First-principles data

formula  space group  case  theory  result
wurtzite HgS  P6_3mc  on the lattice of CdS  DFT (PBEsol)  nearest-neighbor distance averaged over all atoms 2.524 Å; average distance from the Hg site to its 4 nearest neighbors 2.526 Å
α-NiS  P63/mmc  -2.4% uniaxial strain along [1-100], other dimensions held  DFT (PBEsol)  nearest-neighbor distance averaged over all atoms 2.304 Å; shortest Ni–X distance (X in the first shell) 2.304 Å; maximum first-shell Ni–neighbour separation r_max 2.537 Å
TaNbAl2  Fm-3m  on the lattice of TaNbMo2  DFT (PBEsol)  nearest-neighbor distance averaged over all atoms 2.767 Å; average distance from the Al site to its 8 nearest neighbors 2.767 Å
BAsO4  I-4  on the lattice of BPO4  DFT (PBEsol)  nearest-neighbor distance averaged over all atoms 1.506 Å; average distance from the As site to its 4 nearest neighbors 1.706 Å